Formula, Symmetry, Case, Theory, Remark, Result, measured
Co9FeO20, P-1, -, the RPA on the spins' coupling (on r2SCAN+U's orbitals), -, E_AFM − EFM (RPA) -71 meV per magnetic atom, -
V8Cr (100) surface, "I4/mmm, #139", -, r²SCAN, -, WF 3.9 eV, -
ScIrO4, "P2_1/c, #14", -, HSE06, -, calculated smallest valence-to-conduction band separation at the same k-point 1.34 eV, -
Sr2Bi2S5, Pnma, (100) surface, r2SCAN+rVV10, -, surface energy γ 0.5 J/m2, -
SrCo4B4 (110) surface, "P4_2/n, #86", -, r²SCAN, -, WF 2.5 eV, -
melilite-type dicalcium magnesium disilicate, -, -, r²SCAN, -, magnetic moment per atom 0.0 μB per atom, -
NaCl-type strontium monotelluride, -, -, r²SCAN, -, theoretical density 4.74 g/cm3; energy above the lowest-energy combination of other phases -338 meV/atom; cohesive energy 4.07 eV per atom, "density 4.83 g/cm³ (rock-salt), cohesive energy 165 kcal/mol"
InNb3O9, "P2_1, #4", -, HSE06, -, calculated band gap Eg 4.3 eV, -
chalcopyrite silver gallium ditelluride, -, -, PBEsol, -, theoretical density 6.02 g/cm3; energy above the lowest-energy combination of other phases -28 meV/atom, "density 6.05 g/cm³ (chalcopyrite, X-ray)"
K4BaNb5O15, "C2/m, #12", -, r²SCAN, -, modulus of rigidity 120 GPa; Young's modulus of elasticity 298 GPa, -
MnCoAl2, "P4/mmm, #123", -, r²SCAN, -, bulk modulus B 118 GPa, -
Hf(CN2)2 (hafnium carbodiimide), "Pbcn, #60", -, r2SCAN+rVV10, -, formation energy -0.6 eV per atom, -
Ag2GaBSe4, "I-4, #82", -, r²SCAN, -, magnetic moment per atom 0.0 μB per atom, -
TcIr3, "P6_3/mmc, #194", -, r²SCAN, -, theoretical density 19.82 g/cm3; energy above the lowest-energy combination of other phases 23 meV/atom; cohesive energy 7.06 eV per atom; electronic DOS g(EF) 0.90 per eV per atom, -
MgP2, "Pna2_1, #33", -, HSE06, -, calculated smallest valence-to-conduction band separation at the same k-point 2.32 eV, -
IrSi2 (111) surface, "Fm-3m, #225", -, r²SCAN, -, surface energy γ 1.1 J/m2, -
ScRhTe, "F-43m, #216", -, r2SCAN+rVV10, -, theoretical density 7.47 g/cm3; energy above the lowest-energy combination of other phases -77 meV/atom; cohesive energy 5.35 eV per atom, -
Li2O (dilithium oxide), "Pnma, #62", (011) facet, r²SCAN, -, surface energy γ 0.8 J/m2, -
Co3Si (10-10) surface, "P6_3/mmc, #194", ISPIN = 1, PBEsol, -, surface energy γ 2.5 J/m2, -
Y2CuO4, "Cmce, #64", -, r2SCAN+U, -, calculated smallest valence-to-conduction band separation at the same k-point 1.78 eV, -
BaNd2NiO5, "Immm, #71", -, r2SCAN+U, 4f moments left out, highest magnetic moment on any atom 1.62 Bohr magnetons; saturation magnetization 0.00 T; energy gain of the FM state over the most stable alternative spin configuration -52 meV per magnetic atom, -
Ti4Ni4Si7 (321) surface, "I4/mmm, #139", ISPIN = 1, r²SCAN, -, surface energy γ 2.1 J/m2, -
TaFeAs (013) surface, "Pnma, #62", -, r²SCAN, -, WF 4.2 eV, -
Sc4Pt7Si2 (010) surface, "Pbam, #55", -, r²SCAN, -, surface energy γ 1.8 J/m2, -
YRh3B2, "P6/mmm, #191", -, "PBEsol+DMFT at 600 K with a fixed double counting, paramagnetic", -, band gap of the paramagnetic state from DMFT 0.0 eV; DMFT mass enhancement 1/Z 1.08; γ_DMFT per f.u. 5.8 mJ/(mol K²); DMFT instantaneous local magnetic moment 1.247 Bohr magnetons; long-time local moment from DMFT 0.05 Bohr magnetons, -
BaAg2MnV2O8, "P-3, #147", -, "PBEsol+DMFT at 600 K, paramagnetic", -, "largest equal-time local moment along one axis in DMFT 4.78 Bohr magnetons; largest screened local moment along one axis from paramagnetic DMFT 4.76 Bohr magnetons; Eg (DMFT, paramagnetic) 2.32 eV", -
KAgNi2F6, "P4/mmm, #123", -, r2SCAN+U, -, magnetic moment per atom 0.0 μB per atom, -
SrMnSnS4, "Fdd2, #43", -, PBEsol+DMFT at 600 K, -, magnetic-ion contribution to the states at the poorer edge of that gap 2 %, -
Y3Pd (110) surface, "Pnma, #62", -, r²SCAN, -, WF 3.4 eV, -
Tm2Ni3In5 (151) surface, "Cmc2_1, #36", ISPIN = 1, r²SCAN, -, surface energy γ 1.2 J/m2, -
Cd3MnTe4, "Pmm2, #25", -, HSE06, -, calculated smallest valence-to-conduction band separation at the same k-point 1.93 eV, -
AgAsSe (011) surface, "Pnma, #62", -, r²SCAN, -, WF 5.3 eV, -